[DFT-PBE] Hg2CrO4, sheet: avg. NN distance at the Cr site (4 neighbors) = 1.664 Å